Calculated properties

| formula | system | method | remark | result |
|---|---|---|---|---|
| zincite (zinc(II) oxide) | sulfur–sulfur complex (S_O–S_O), charge +2, atom: Zn with 2 O at 1.85 to 1.86 Å, 2 S at 2.38 Å and 1 Zn at 2.64 Å, 2.4 Å from the defect | r2SCAN ΔSCF | such values missed their lab check, which had only other elements | Zn 2p core-level binding energy shift from the defect-free crystal 1.91 eV; Zn 2p initial-state CLS vs. defect-free bulk 2.66 eV; final-state term of the Zn 2p CLS (referenced to the defect-free bulk) -0.75 eV |
| nitrogen-on-oxygen substitutional defect in InGaZnO₄ (amorphous) | charge +1, as N bonded to an O, with O bonded to Ga at 1.89 Å, In at 2.23 Å, and N bonded to Ga at 2.00 Å, Zn at 2.09 Å, In at 2.15 Å | r²SCAN | a learned potential made the glass | O-N bond length 1.614 angstrom; harmonic frequency of the defect's highest localized mode with the host clamped 683 1/cm; AIM charge q(O) of that atom -0.92 e; AIM charge q(N) of that atom -0.92 e |
| gas-phase dissociative ionization e⁻ + InCl2(SMe) → InCl2⁺ + SMe + 2 e⁻ | - | PBE0-D3(BJ)//ωB97X-D3(BJ) | not checked against measurements | thermochemical threshold E_th(0 K) 10.85 eV |
| the gas-phase reaction Rh2Cl2(CO)4 → Rh2Cl2(CO)3 + CO | - | rev-vdW-DF2//PBE0-D3(BJ) | not checked against measurements | ΔH_298K of reaction 224.7 kJ/mol |